First-principles data

La4Pd3Rh in Cm, Cc order by PET-MAD-S 1.6 (machine-learned potential) => shear sound speed (polycrystalline) 1.300 km s⁻¹, θD from elastic constants 150.4 K